Computed values

Task: estimate the binary-encounter-Bethe (BEB) theory on G0W0 levels//ωB97X-D3(BJ) result for gaseous MnCp(CO)2(NH3) (name: amminedicarbonyl(cyclopentadienyl)manganese) (remark: not checked against measurements).
Answer: total ionization cross section at an incident electron energy of 50 eV 24.6 Å², total ionization cross section at an incident electron energy of 70 eV 26.5 Å², total ionization cross section at an incident electron energy of 100 eV 26.4 Å², total ionization cross section at an incident electron energy of 200 eV 21.9 Å², total ionization cross section at an incident electron energy of 500 eV 13.4 Å² and total ionization cross section at an incident electron energy of 1000 eV 8.26 Å²

Q: What does PBEsol on HSE06 geometries give for the complex formed by Ti at the Al position and a H interstitial defect in w-AlN (charge -2, spin 1, about Cs symmetry, nucleus: Al with 4 N at 1.82 to 1.91 Å, 3.07 Å from the atom with the most spin, mean of 2 alike)?
A: The ²⁷Al quadrupolar coupling constant is -4.04 MHz and the Voronoi spin population of the atom is 0.015 electrons.

Q: What does PBEsol on HSE06 geometries give for the complex formed by P at the Si position and Ti at the Hf position in Hf1 O4 Si1 (I4$_1$/amd) (charge -2, spin 1/2, about C1 symmetry, nucleus: P with 3 O at 1.56 to 1.59 Å and 1 Si at 2.30 Å, part of the defect, 2.95 Å from the atom with the most spin) (remark: the isotropic part lacks core polarization; in a test radical the isotropic part was over 25% off the all-electron value)?
A: The A$_{iso}$(³¹P) is 0.95 MHz and the dipolar ³¹P hyperfine coupling T (A∥ = A$_{iso}$ + 2T) is 1.01 MHz.

Task: estimate the r2SCAN ΔSCF on r2SCAN+rVV10 geometries result for an N atom (bonded to 2 C and Hf, and to Zr of the surface; one of 2 alike) of intact adsorbed HfCp(NMe2)3 on surface-hydroxylated m-ZrO$_2$($\bar{1}$11) (4.5 OH_br/nm²) (coverage 0.75 per nm²) (remark: its lab check passed, but had no case like this; partly dissociated, with a bond stretched by over 18%; at best metastable, as a reacted form is lower; a bond of the surface opens).
Answer: binding energy E$_b$ of the nitrogen 1s level with respect to the vacuum level of the surface without adsorbates (calibrated to one measured line) 402.51 eV

Task: estimate the r2SCAN meta-GGA result for (Li, B) co-doped layered hexagonal ZnO with 4.17% Li and 4.17% B on the cation sites, layers held flat (stress-free, one quasi-random Zn44Li2B2O48 cell) (remark: not checked against measurements).
Answer: energy relative to the wurtzite phase 125.9 meV per formula unit

Q: What does detailed balance with unit sticking on r2SCAN+rVV10//rev-vdW-DF2 give for Cu(iPr-amd) adsorbed on Al/Cu-terminated θ-CuAl2(101) (iPr-amd: N,N'-diisopropylacetamidinate) (remark: the same calculation in rev-vdW-DF2 missed its lab check on binding energies)?
A: The log10 of the rate constant for desorption in s⁻¹ at 200 °C is -33.5, the log10 of the rate constant for desorption in s⁻¹ at 300 °C is -24.2 and the log10 of the rate constant for desorption in s⁻¹ at 400 °C is -17.7.

Task: estimate the DD-r2SCAN result for the complex formed by Nb at the Hf position and Si at the Hf position in baddeleyite-type HfO$_2$ (net spin 1 μB at charge -2 and 2 μB at charge -3) (remark: may be a broken-symmetry spin state; the pair isn't bound at some charges).
Answer: (2-/3-) level relative to the valence band maximum 5.93 eV and (2-/3-) level's depth below the conduction band minimum 0.65 eV

Task: estimate the HSE06 on r2SCAN geometries result for a Ga atom (bonded to 4 O; 2.90 Å from the defect) at an O vacancy holding two H (charge 0; as two H on metals; the missing O was bonded to 2 Ga and 1 Zn; nearest metals Ga at 1.7 Å, Ga at 1.9 Å, Zn at 2.0 Å, Ga at 3.0 Å and Ga at 3.2 Å) in non-crystalline Ga-Zn oxide of metal composition Ga:Zn = 5:1 (remark: such values missed their lab check; a learned potential made the glass).
Answer: ⁷¹Ga quadrupolar coupling constant C_Q -22.6 MHz

Q: What does PBE0-D3(BJ)/SMD//B3LYP-D4 give for the aqueous-phase hydrolysis of the Sn-O linkage by water in the Sn(OH)$_3$-OSn(OH)$_3$ cluster representing SnO$_2$ (6 further explicit waters, in pure water, hydrolysis) (remark: this method missed its lab check; includes the metal's uptake of water; the metal may hold too few waters; forms with a further bridge, which can be much lower, were left out)?
A: The transition-state Gibbs energy with respect to the separated reactants (Sn–O scission, 25 °C) is -50.4 kJ/mol and the Gibbs free energy change from the separated reactants to the product complex at 25 °C is -78.3 kJ/mol.

Q: What does binary-encounter-Bethe (BEB) theory on G0W0 levels//ωB97X-D3(BJ) give for gaseous CoCl2 (name: cobalt dichloride) (remark: not checked against measurements)?
A: The Maxwellian EII rate coefficient at kT_e = 2 eV is 1.6e-16 m³/s, the Maxwellian EII rate coefficient at kT_e = 3 eV is 1.6e-15 m³/s, the Maxwellian EII rate coefficient at kT_e = 5 eV is 1.2e-14 m³/s and the Maxwellian EII rate coefficient at kT_e = 10 eV is 6.6e-14 m³/s.

Task: estimate the HSE06 on r2SCAN geometries result for an O atom (bonded to 4 Zn; 3.30 Å from the defect) at an O vacancy (charge 0; the missing O was bonded to 1 Ga and 3 Zn; nearest metals Zn at 1.7 Å, Zn at 1.7 Å, Zn at 1.9 Å, Ga at 2.1 Å and Ga at 3.3 Å) in amorphous In-Ga-Zn oxide (In:Ga:Zn = 1:3:6) (remark: such values missed their lab check; a learned potential made the glass; the sign means little, as η is near 1).
Answer: ¹⁷O quadrupole coupling C_Q (eQV_zz/h) -2.39 MHz

Q: What does HSE06 hybrid DFT give for an O vacancy holding one H in amorphous In-Zn oxide (In:Zn = 1:5) (mean over 6 sites with 4 Zn around the site) (remark: a learned potential made the glass; not checked against measurements; in r2SCAN it would probably ionise first at some sites)?
A: The lowest elementary-step barrier for H leaving a metal to become a hydroxyl, charge +1 is 1.36 eV.

Task: estimate the r2SCAN meta-GGA result for Ag at a substitutional site in diamond (C) (net spin 2 μB at charge -1 and 1 μB at charge -2) (remark: the spin is unsure; this method missed its lab check).
Answer: (-/2-) level relative to the valence band maximum 3.92 eV and (-/2-) level's depth below the conduction band minimum 0.44 eV

Task: estimate the transition-state theory on rev-vdW-DF2//r2SCAN+rVV10 result for the etch step (*O)3SiF + HF(g) → (*O)2SiF2 + *OH (HF breaking the Si-O back bond) on α-quartz SiO2(10-10) with 7.6 vicinal silanols per nm² (1.31 nm² cell) (remark: r2SCAN+rVV10 missed its lab check on barriers; a lower path may exist).
Answer: log10 of the reaction rate per free site in s⁻¹ from the gas phase at 1 Torr and 25 °C -16.0, log10 of the reaction rate per free site in s⁻¹ from the gas phase at 1 Torr and 250 °C -8.3, log10 of the reaction rate per free site in s⁻¹ from the gas phase at 1 Torr and 600 °C -4.1, log10 k (k in s⁻¹, reaction from the adsorbed state, 25 °C) -16.0, log10 k (k in s⁻¹, reaction from the adsorbed state, 250 °C) -3.9 and log10 k (k in s⁻¹, reaction from the adsorbed state, 600 °C) 2.6

Q: What does RPBE on r2SCAN geometries give for interstitial Sb in amorphous Ru$_{70}$Ta$_{30}$ (relaxed from the largest voids, mean over sites) (remark: not checked against measurements; a learned potential made the glass)?
A: The solution energy relative to bulk Sb is 0.44 eV.

Task: estimate the harmonic transition-state theory on RPBE//rev-vdW-DF2 result for the reaction Ru(cymene)(tmm)* → Ru(CH2C(CH)CH2)(cymene)* + H* on Ru(0001) precovered with 7.5 O per nm² (1.59 nm² cell, cymene: p-cymene, tmm: trimethylenemethane) (remark: any barrier to entering the layer is left out; may be too fast, as any rise to the separated fragments isn't counted).
Answer: log10 of the reactive sticking coefficient at 300 °C, neglecting site blocking by the layer -15.0

Q: What does r2SCAN ΔSCF on r2SCAN+rVV10 geometries give for a surface Cu atom (bonded to H and O, and to Si of the adsorbate; 0.7 Å below the adsorbate-free surface's top heavy atom) beside reacted trisilylamine (split into H8NSi3 (on Cu and O) and H (on Cu)) on bare (111) face of Cu$_2$O (coverage 0.81 per nm²) (remark: its lab check passed, but had no case like this; another termination may be more stable; the surface is metastable, as it has a lower form; its calibration, in a metal, may not carry over; other products may be lower; less sure for a transition metal in a compound)?
A: The binding energy E$_b$ of the copper 2p3/2 level with respect to the vacuum level of the surface without adsorbates (calibrated to one measured line) is 938.02 eV.

Q: What does HSE06 on r2SCAN geometries give for Ga-core undissociated 60° dislocation with Te on the As site, in As1 Ga1 (F$\bar{4}$3m) (Burgers vector 1/2⟨110⟩, line along ⟨110⟩, glide plane (111), core structure: glide set, with a 5/7 ring and a single period, one defect per 16.0 Å of line) (remark: the same calculation in r2SCAN missed its lab check in Si; includes the potential of a charged line, which depends on the cell)?
A: The defect–dislocation interaction energy at defect charge q = +1, with attraction counted as positive is 0.29 eV.

Q: What does harmonic transition-state theory on RPBE//rev-vdW-DF2 give for the surface reaction CH$_4$* → CH$_3$* + H* on aluminum-terminated D023-ZrAl$_3$(110)?
A: The log₁₀ of the forward rate constant k$_f$ (s⁻¹) at 200 °C is -4.1, the log₁₀ of the forward rate constant k$_f$ (s⁻¹) at 300 °C is -1.5, the log₁₀ of the forward rate constant k$_f$ (s⁻¹) at 400 °C is 0.3, the log10 k$_b$ (s⁻¹ per site, unit coverages) at 300 °C is 2.3 and the log10 of the reaction probability per incident gas molecule at 300 °C is -14.4.

Q: What does RPBE give for Mg-segregated Ru(0001)/wz-AlN(000$\bar{1}$) coincidence interface, N-terminated (one solute atom per 0.76 nm², matched at 4:3 surface cells, rotated by 30°, AlN strained by 0.5% and 0.5%) (remark: not checked against measurements; an idealized interface, with no sites tried inside the AlN)?
A: The solute binding energy at the most stable site relative to a substitutional site in bulk Ru, negative if bound is -1.65 eV.

Task: estimate the RPBE result for Ag at the Ru(0001)/TiN(111) coincidence interface with N-terminated TiN (one solute atom per 1.01 nm², matched at 16:13 surface cells, rotated by 13.9°, TiN strained by 0.3% and 0.3%) (remark: the same calculation in r2SCAN missed its lab check; an idealized interface, with no sites tried inside the TiN).
Answer: change in ideal work of separation per segregant atom, Rice-Wang thermodynamic model, segregant on the Ru fracture surface (negative if embrittling) -1.29 eV

Task: estimate the HISS result for interstitial H near the interface of HfO$_2$/SiO$_2$ on Si(110) (0.1 Å into the Si from interface 1, the upper (110) face of Si against SiO2, bonded to 1 O at charge +1, bonded to 1 Si at charge -1, Fermi level at the VBM of Si, against H2 molecules) (remark: one site in one model; its rebonding leaves an atom further out short of a bond; not checked against measurements).
Answer: defect formation energy in charge state 0 1.19 eV

Task: estimate the PBE0-D3(BJ)/SMD//B3LYP-D4 result for the aqueous cleavage of the Ge-H bond of GeH3-H by HF2⁻ with NH4⁺ (3 further explicit waters, etchant at 1 mol/L, its parts already together, direct path with no adduct) (remark: this method missed its lab check; ωB97M-V's barriers for Ge and SiGe are far above those from measured etch rates).
Answer: maximum Gibbs energy rise from the reactants or any minimum to a later transition state at 25 °C 121.5 kJ/mol and log10 of the per-bond transition state theory rate in s⁻¹ at 25 °C with 1 M preformed etchant complex -8.5

Task: estimate the r2SCAN+rVV10 result for a free-standing (001) film of 6 cation layers cut from β (C2/m) Ga2O3 (indexed on a 12.2 × 3.0 × 5.8 Å cell, 2×1 cell, with 2 × (O replaced by NH) on each face per 37 Å² cell) (remark: not checked against measurements).
Answer: surface stress along the 6.08 Å cell edge (tensile positive) 3.31 N/m, surface stress τ transverse to the 6.08 Å unit-cell edge (τ > 0 tensile) 0.83 N/m and absolute shear surface stress along the 6.08 Å lattice vector 0.56 N/m

Task: estimate the r2SCAN+rVV10 result for a bilayer of boron phosphide on WSSe (S-W-Se from the bottom) midway between AbA Ba and AbA Cb stacking (sites lettered from the bottom, anions in capitals, strained to a common lattice) (remark: not checked against measurements).
Answer: energy difference from the AbA Ba stacking -3.39 meV per unit cell, interlayer gap Δz between the interfacial atomic planes 3.621 Å and dipole potential step (upper vacuum relative to lower vacuum) 797.4 mV

Task: estimate the PBE0-D3(BJ)/SMD//B3LYP-D4 result for the aqueous reaction of H$_3$PO$_4$ with Si(NH$_2$)$_3$–NH$_2$ (a molecular model of silicon nitride) to cleave the Si–N linkage (no further explicit waters, etchant at 1 mol/L, associative path) (remark: this method missed its lab check; ωB97M-V's Si-N barriers are far below those from measured etch rates).
Answer: maximum Gibbs energy rise from the reactants or any minimum to a later transition state at 25 °C 38.1 kJ/mol and log10 k (Eyring, per bond, k in s⁻¹, 25 °C, 1 M etchant) 6.1

Task: estimate the ωB97M-V/C-PCM//B3LYP-D4 with no outer waters result for the displacement of 3 H$_2$O from [Hg(C$_2$H$_8$N$_2$)(H$_2$O)$_3$]²⁺(aq) by C$_2$H$_8$N$_2$(aq) to form [Hg(C$_2$H$_8$N$_2$)$_2$]²⁺(aq) (ligand, in any protonation state: ethylenediamine) (remark: the same calculation in ωB97M-V/SMD missed its lab check).
Answer: decadic logarithm of the complexation constant at 25 °C 19.4

Task: estimate the HSE06 hybrid DFT result for an O vacancy in amorphous In-Al oxide (In:Al = 2:1) (Fermi level at the conduction band minimum, against ½O2) (remark: a learned potential made the glass; not checked against measurements).
Answer: standard deviation of the defect formation energy across sites (q = +2) 0.68 eV

Task: estimate the DFT (PBEsol) result for layered hexagonal (held flat) AlN with Zn on 16.7% of the cation sites and Hf on 16.7% of the cation sites (clamped to the wurtzite phase's (0001) plane at -2% biaxial strain, one quasi-random Al32Zn8Hf8N48 cell) (remark: not checked against measurements).
Answer: unit-cell dimension a 3.154 Å and unit-cell parameter c 4.750 Å

Q: What does r2SCAN meta-GGA give for an H on metal at an O vacancy holding one H (charge +1) in amorphous In-Ga-Zn oxide (In:Ga:Zn = 3:2:1) (remark: such values missed their lab check, which had only other elements; a learned potential made the glass; some sites include a lasting rearrangement of the glass)?
A: The ²H quadrupole coupling e²qQ/h (C_Q), average magnitude over 25 sites is 0.055 MHz, the ²H C_Q magnitude (min. of 25 sites) is 0.020 MHz, the unsigned quadrupolar coupling C_Q of the ²H nucleus, greatest value among 25 sites is 0.090 MHz, the standard deviation (1σ) of the magnitude of the ²H quadrupolar coupling constant C_Q over 25 sites is 0.019 MHz, the mean magnitude of the nuclear quadrupole coupling constant C_Q of ²H over the 3 sites bonded to 1 Ga and 1 Zn is 0.080 MHz and the size of the quadrupole coupling C_Q of ²H, mean over the 7 sites where it's bonded to 2 In is 0.042 MHz.

Task: estimate the ωB97X-D3(BJ) result for gaseous SiH(CH3)(NH2)2.
Answer: μ 0.52 D

Q: What does ωB97X-D3(BJ) give for the addition OsO$_4$(g) + BCl$_3$(g) → OsO$_3$(BCl$_2$O)Cl(g)?
A: The product B-Cl distance for the bond that was broken is 3.26 Å, the BO_Mayer(B–Cl) of the broken bond in the product is 0.00, the r(Os–Cl) for the bond formed in the product is 2.31 Å, the product Mayer bond order for the newly created Os–Cl bond is 0.95, the r(B–O) for the bond formed in the product is 1.34 Å and the product Mayer bond order for the newly created B–O bond is 1.33.